Computed values

Ti→Rh substitution (Ti in place of Rh) at the Σ3 (111)[1$\bar{1}$0] symmetric tilt GB in CsCl-structure RhAl (0.61 nm² per solute atom) was studied in RPBE (remark: not checked against measurements), where its E$_{seg}$ at the most stable segregation site, relative to a substitutional site in bulk RhAl (negative if bound) equals -1.10 eV.